DFT results

Calculations on Ba3InO (Pm-3m) with r²SCAN yield a unit-cell parameter a of 5.506 Å, a crystallographic density Dx of 5.399 g/cm3, a mean nearest-neighbour (NN) spacing of 2.981 Å, a minimum first-shell distance around O of 2.753 Å and a longest O bond length in the first coordination shell of 2.753 Å.

With PBEsol+D3(BJ), we obtain for HP3-SiS2 (-0.8% biaxial strain in the (110) plane) a theoretical band-gap energy of 3.03 eV.

Experiment gives unstrained Si3N4 (phase not stated) a refractive index of 2.1 (single crystal, 298 K, bulk crystalline). Calculations on γ-Si3N4 (+1.5% uniaxial strain along [111]) with HSE06+BSE yield a 589 nm refractive index with excitonic contributions included of 2.274.

Calculations on CsAgCaH4 (I4mm) with r²SCAN yield an electron effective mass of 1.64 mₑ.

With PBEsol+D3(BJ), we obtain for La2O2BrI (P4mm) (remark: doubtful: it relaxed to a cell whose proportions differ from the given one's by over 8%) an atomic volume of 21.7 Å³/atom.

Calculations on LiHg2BSe4 (I-4) with r²SCAN (remark: without LO-TO splitting) yield a maximum zone-center phonon frequency (no LO-TO splitting) of 559 1/cm.

Calculations on NaTlI2 (R3m) with r2SCAN+SOC yield a harmonic mean of the directional hole effective masses of 0.852 mₑ.

Calculations on Ba3BeN2O (P4/mmm) with HSE (remark: doubtful) yield an electron effective mass of 0.50 mₑ.

Calculations on Ti2NbIn (P4/mmm) with RPA@r2SCAN yield an enthalpy of formation of -0.16 eV atom⁻¹.

Calculations on W2GeSi3 (C2) with r2SCAN+rVV10 yield a mean density of states in a window of roughly ±0.2 eV centred on EF of 0.302 states/eV per atom.

With mBEEF, we obtain for Pb2HgSnSe4 (P2/m) an enthalpy of formation of -0.32 eV atom⁻¹.

With r2SCAN+D3(BJ), we obtain for Mo3SnS6Se2 (P3m1) a frequency of the lowest Γ-point optical mode (negative values denote imaginary frequencies) of 16.49 1/cm.

With r²SCAN, we obtain for TiVGe (I4/mmm) (-0.5% uniaxial strain along [100]) a frequency of the lowest Γ-point optical mode (negative values denote imaginary frequencies) of 133.9 1/cm.

Calculations on LiHg2TlSe2S2 (C2) with AM05 yield a theoretical band-gap energy of 0.23 eV.

Calculations on HfCu2 (P6/mmm) (+0.75% biaxial strain in the (0001) plane) with HSEsol (remark: doubtful) yield a strain energy per atom of 1.607 meV atom⁻¹.

With r²SCAN, we obtain for LiMgPtAs (F-43m) (on the lattice of LiMgPtSb) a mean density of states in a window of roughly ±0.2 eV centred on EF of 0.160 states/eV per atom and a Fermi velocity averaged over the Fermi surface of 6.267 10⁵ m/s.